First-principles data

bond scission of adsorbed CHCHCHC that gives CCHCHC* and H* on ruthenium (10-11)
functional: r2SCAN+rVV10//rev-vdW-DF2
remark: not checked against measurements
energy change of the surface reaction, each species adsorbed on its own: -0.53 eV

Se monovacancy in free-standing puckered GeSe monolayer
functional: HSE
remark: not checked against measurements
charge-neutral formation energy relative to the elemental solid of Se: 1.98 eV
neutral defect formation energy (Ge-rich): 1.62 eV
neutral defect formation energy (Se-rich): 1.98 eV

hydroxylated m-ZrO2(-111), bridging OH coverage 4.5 nm⁻², reaction HfCpCl3 → Hf(C5H5)Cl2* + Cl* (HfCpCl3 = trichloro(cyclopentadienyl)hafnium), 1.33 nm² cell, gas at 10 Pa
functional: transition-state theory on rev-vdW-DF2//r2SCAN+rVV10
remark: this method missed its lab check on sticking probabilities; includes a rearrangement of the surface; the product can fall back, so it assumes a further step that takes 1 s
log10 of the net turnover frequency in s⁻¹ at 150 °C, neglecting competing reactions: 1.6
log10 of the net turnover frequency in s⁻¹ at 250 °C, neglecting competing reactions: 1.2
log10 of the net turnover frequency in s⁻¹ at 350 °C, neglecting competing reactions: 0.9
log10 of the net turnover frequency in s⁻¹ at 450 °C, neglecting competing reactions: 0.7

H_i defect in amorphous In-Ga-Zn oxide, cation ratio In:Ga:Zn = 1:4:1, 174-atom sample no. 2, Fermi level at the conduction band minimum, against ½H2
functional: HSE06 (relaxed in HSE06)
remark: a learned potential made the glass; not checked against measurements
formation energy E^f[X^q] of the lowest-energy site, q = +1: -0.50 eV
defect formation energy at the lowest-energy site (q = -1, only the hydride counted for q = -1): 0.54 eV
minimum formation energy across sites in the -1 charge state (O–H configuration with two electrons trapped nearby): -0.27 eV

clean (111) surface of rhodium, surface Rh atom (bonded to 9 Rh, and to N and Si of the adsorbate; 0.1 Å above the adsorbate-free surface's top heavy atom) beside reacted SiH2(NMe2)2 (split into C4H12N2Si (on Rh) and 2 × H (on Rh)), coverage 1.01 per nm²
functional: RPBE ΔSCF on r2SCAN+rVV10 geometries
remark: its lab check passed, but had no case like this; other products may be lower
Rh 3d5/2 BE (vs. EF, one-point calibration to experiment): 307.17 eV
Rh 3d5/2 binding energy shift relative to the substrate peak: -0.05 eV

SiH4 adsorbed on F-bearing α-quartz SiO2(0001) (9.7 F per nm²), coverage 0.70 per nm², intact
functional: ωB97M-V//r2SCAN+rVV10
remark: not checked against measurements
electronic adsorption energy ΔE_ads, exothermic negative: -0.18 eV

gaseous WO2(OEt)2⁺, doublet, cation of: diethoxodioxotungsten
functional: ωB97X-D3(BJ)
W Hirshfeld charge: 1.03 e
minimum Hirshfeld atomic charge among terminal O atoms on the central W: -0.21 e
most positive Hirshfeld partial charge on a single terminal O at the W centre: -0.09 e
Hirshfeld charge on each ethoxo ligand: 0.13 e
Hirshfeld atomic spin population of tungsten: -0.04
minimum spin population (Hirshfeld) of a terminal oxygen atom bound to the central tungsten: 0.16

gaseous LaCl3(SMe2), name: trichloro(dimethyl sulfide)lanthanum
functional: B2GP-PLYP-D3(BJ)//ωB97X-D3(BJ)
remark: not checked against measurements
first vertical ionization energy: 10.33 eV
IP_ad: 8.92 eV
electron affinity (vertical): 0.25 eV
EA_ad: 0.78 eV
vertical electron detachment energy of the anion: 1.21 eV

rutile SnO2, complex of a niobium dopant on a tin site and a gallium dopant on a tin site, charge 0, atom: Nb with 6 O at 1.92 to 2.08 Å, part of the defect
functional: r2SCAN ΔSCF
remark: such values missed their lab check, which had only other elements
Nb 3d XPS chemical shift vs. Nb on the Sn site (q = +1): -0.56 eV
Nb 3d BE shift due to initial-state effects, relative to the Nb-on-Sn defect at q = +1: -0.60 eV
final-state contribution to the Nb 3d core-level shift relative to Nb on the Sn site in charge state +1: 0.04 eV

amorphous indium gallium zinc oxide with an atomic ratio of In:Ga:Zn = 5:1:6, In atom (bonded to 5 O; to 6 O without the defect; 2.34 Å from the defect) at an O vacancy (charge +2; the missing O was bonded to 3 In; nearest metals In at 2.3 Å, In at 2.5 Å, In at 3.0 Å, In at 3.2 Å and In at 3.3 Å)
functional: r²SCAN
remark: not checked against measurements; a learned potential made the glass; includes a lasting rearrangement of the glass; without the cell's charged background, about 0.2 eV higher per unit of positive charge; with the core hole its sign may differ
initial-state In 1s core-level binding energy shift relative to the In average in the defect-free film: 0.42 eV
initial-state ΔBE(In 1s) vs. the same atom without the defect: 0.48 eV

amorphous InGaZnO4 (cooled at 3 K/ps), Zn atom (bonded to 4 O; 3.25 Å from the defect) at an O vacancy holding one H (charge +1; as H on metal; the missing O was bonded to 2 In and 1 Ga; nearest metals Ga at 1.8 Å, In at 2.0 Å, In at 2.4 Å, Zn at 3.2 Å and Zn at 3.3 Å)
functional: r²SCAN
remark: not checked against measurements; a learned potential made the glass; without the cell's charged background, about 0.2 eV higher per unit of positive charge; with the core hole its sign may differ
initial-state Zn 1s core-level binding energy shift relative to the Zn average in the defect-free film: 0.36 eV
initial-state ΔBE(Zn 1s) vs. the same atom without the defect: 0.12 eV

the gas-phase reaction GeCl3(NEtMe) → GeHCl3 + MeN=CHMe
functional: r2SCAN-D4//PBE0-D3(BJ)
remark: not checked against measurements
enthalpy change of the reaction at 298 K: 96.7 kJ mol⁻¹

unsupported (100) nanosheet comprising 6 cationic layers of antipolar Pbca-HfO2, indexed on a 10.0 × 5.2 × 5.0 Å cell, with 2 NH3 taken up on each face per 26 Å² cell
functional: HSE06 on r2SCAN+rVV10 geometries
remark: not checked against measurements; sensitive to the arrangement of H; the k-mesh can miss a band edge
bulk-referenced electron affinity (average of the two surfaces): 0.01 eV

amorphous indium gallium zinc oxide with an atomic ratio of In:Ga:Zn = 3:2:1, Zn atom (bonded to 5 O; 3.98 Å from the defect) at an O vacancy holding one H (charge -1; as H on metal; the missing O was bonded to 3 In and 1 Ga; nearest metals Ga at 1.6 Å, In at 1.7 Å, In at 2.3 Å, In at 2.5 Å and Ga at 3.7 Å)
functional: r²SCAN
remark: not checked against measurements; a learned potential made the glass; it may ionize in a larger cell; metals trap two of the electrons, and in HSE06 such forms are almost never as stable as charge +1; without the cell's charged background, about 0.2 eV higher per unit of positive charge; with the core hole its sign may differ
initial-state Zn 1s core-level binding energy shift relative to the Zn average in the defect-free film: -0.08 eV
initial-state ΔBE(Zn 1s) vs. the same atom without the defect: -0.01 eV

surface reaction Al(CH3)3* + TiI4* → Al(CH3)3I* + TiI3* on the Al-terminated γ-TiAl(110) surface
functional: rev-vdW-DF2
remark: this method puts whole depositions too far uphill; an adsorbed state has a lower form, perhaps behind a barrier
energy change of the surface reaction, each species adsorbed on its own: -1.13 eV

amorphous SiO2 with one added Al atom, charge +1, mean over cells' lowest sites
functional: r²SCAN
remark: a learned potential made the glass
net Bader charge of Al: 2.52 e
total magnetization: 0 μ_B

Si0.5Ge0.5(100)-(2×1) with one Cl per dimer atom, etch step (*Si)2(*SiCl)GeCl + HCl(g) → (*Si)2GeCl2 + *SiHCl (HCl breaking the Ge-Si dimer bond), at a site where one Ge atom starts bonded to Cl at 2.16, Si at 2.40, Si at 2.41, Si at 2.46 Å, 1.22 nm² cell
functional: RPBE//r2SCAN+rVV10
remark: not checked against measurements; one random arrangement of the alloy
E_ads before reaction (negative = bound): 0.04 eV
reaction energy ΔEr from the isolated reactants to the product: 1.10 eV

amorphous Si3N4 with 4.3 NH2 and 4.3 NH per nm², carrying the product of N-H* + RuCp2 → N-Ru(C5H5)* + CpH, reaction Ru(C5H5)* + H2 → RuH* + CpH, 1.16 nm² cell, gas at 10 Pa
functional: transition-state theory on HSE06-D3(BJ)//r2SCAN+rVV10
remark: not checked against measurements; from a constrained structure, not a true saddle; its edge-sharing tetrahedra may be unusually reactive; one patch of a glass that a learned potential made; the reference surface relaxed to a lower form; the slab has a lower form; the surface rearranged as it relaxed; with estimated vibrations
log10 of the first-order rate constant for reaction of the adsorbed species, in s⁻¹, at 250 °C: 5.1

Cl-terminated Si(100)-(2×1) (one Cl per dimer atom), one impact of a neutral 5 eV H atom, incident along the normal, on a line that passes 1.91 Å from Si 1.2 Å below the top and 0.14 Å from Si 2.5 Å below the top, slab at 0 K, at the moment of the greatest force on the projectile
functional: RPBE on r2SCAN geometries
remark: not checked against measurements; one trajectory, not a mean
potential energy change ΔE_pot from the resting slab and far-off projectile: 4.94 eV

AlMe3 adsorbed on fluorinated rutile TiO2(110), with 5.2 terminal F and 5.2 bridging F per nm², coverage 0.87 per nm², intact
functional: rev-vdW-DF2//r2SCAN+rVV10
remark: not checked against measurements; the gap nearly closes, so it's sensitive to the cell and method; depends on the slab's thickness; counts from the monomer, though the vapour can be largely dimers; the surface is metastable, as it has a lower form; at best metastable, as a reacted form is lower in r2SCAN+rVV10
electronic adsorption energy ΔE_ads, exothermic negative: -0.36 eV

RuAl (Pm-3m, #221), ledge along [1-10] on the (110)-oriented surface, unreconstructed, one layer high, from the vicinal (5 5 -1) surface with terraces 14.9 Å wide, lowest-energy edge termination in PBEsol at midway chemical potentials, whose least coordinated atom is Al with 7 neighbours, with 0.5 more Al atoms per period than the crystal and its terraces would have, for the Al atom with 7 neighbours within 3.09 Å
functional: GGA-PBEsol
displacement Δz from the ideal bulk site along the outward normal of the vicinal surface: -0.15 Å
mean signed deviation of bond lengths from their bulk values: -2.5 %

gas-phase protolysis Ru(EtCp)(dmpd) + HCOOH → Ru(EtCp)(HCOO) + Hdmpd, Hdmpd: 2,4-dimethyl-1,3-pentadiene, dmpd: 2,4-dimethylpentadienyl
functional: PBE0-D3(BJ)//ωB97X-D3(BJ)
remark: the same calculation in ωB97M-V missed its lab check on transition metals' reaction enthalpies
ΔH of reaction at 298 K: 122.0 kJ mol⁻¹

O vacancy at the 180° domain wall on (10-10) in wurtzite ZnO, the zigzag inversion boundary IDB*, charge +2, one defect per 101 Å² of wall
functional: LDA on r2SCAN+rVV10 geometries
remark: not checked against measurements; uncorrected for its images' field, which can attract the wall
defect binding energy at the domain wall, where positive values favour binding: 0.277 eV
defect energy offset between the two domains, magnitude: 0.000 eV

w-GaN:In with In at 8.33% of cation sites, (0001) film at +2% biaxial strain, one quasi-random Ga44In4N48 cell, single domain
functional: GGA-PBEsol
remark: the same calculation in r2SCAN+rVV10 missed its lab check
effective d33 of a film clamped by its substrate, along the film normal: 3.20 pm/V

CuAl2 (I4/mcm, #140), single Al self-diffusion hop by the vacancy mechanism, 2.85 Å jump with fractional vector 0.18, 0.18, -0.5
functional: r²SCAN
remark: not checked against measurements
migration energy Em: 0.56 eV

Rh2Zn11 (I-43m, #217)
functional: RPBE//rev-vdW-DF2
remark: not checked against measurements
Gibbs formation energy at 200 °C, harmonic phonons: -0.226 eV per atom
Gibbs formation energy at 300 °C, harmonic phonons: -0.224 eV per atom
Gibbs formation energy at 400 °C, harmonic phonons: -0.221 eV per atom

bare Mo(110), Si atom (bonded to O and 3 C) of intact adsorbed SiMe3(OEt), coverage 0.89 per nm²
functional: r2SCAN ΔSCF on r2SCAN+rVV10 geometries
remark: not checked against measurements; the hole is probably overscreened in this small cell
core-level Si 2p3/2 binding-energy shift (relative to Si bonded to O and 3 C in gaseous SiMe3(OEt), after adding the adsorbate-free surface's work function): 0.10 eV
final-state (screening) part of the Si 2p3/2 shift (relative to Si bonded to O and 3 C in gaseous SiMe3(OEt), after adding the adsorbate-free surface's work function): -1.86 eV

SiCl3* → SiCl2* + Cl* on the Si-terminated (10-11) surface of hexagonal MoSi2
functional: harmonic transition-state theory on optB88-vdW//rev-vdW-DF2
remark: the same calculation in rev-vdW-DF2 missed its lab check on barriers; the saddle is mainly another motion than the bond's breaking
log10 kf(200 °C) in s⁻¹: 8.6
log10 kf(300 °C) in s⁻¹: 9.3
log10 kf(400 °C) in s⁻¹: 9.7
log10(k_rev/s⁻¹) at 300 °C, per site at unit coverages: 2.6

O-covered Ir(111) (0.25 ML, fcc sites, 2×2), C atom (bonded to 3 H and S) of intact adsorbed MeSH, coverage 0.98 per nm²
functional: PBEsol ΔSCF on r2SCAN+rVV10 geometries
remark: its lab check passed, but had no case like this
C 1s BE (vs. EF, one-point calibration to experiment): 284.73 eV

gas-phase reaction MoCl3(NH2)2 → MoCl2(NH2)2 + Cl
functional: r2SCAN-D4//PBE0-D3(BJ)
bond dissociation enthalpy, ΔH_298: 305.9 kJ mol⁻¹

Nb2Al (P42/mnm, #136)
functional: rev-vdW-DF2
ΔHf(298 K), harmonic approximation: -0.281 eV per atom

dissociative electron attachment to gas-phase (SiCl3)2O forming SiCl3⁻ and SiCl3O, parent molecule: hexachlorodisiloxane
functional: r2SCAN-D4//ωB97X-D3(BJ)
remark: not checked against measurements
thermochemical reaction threshold ΔE(0 K): 2.86 eV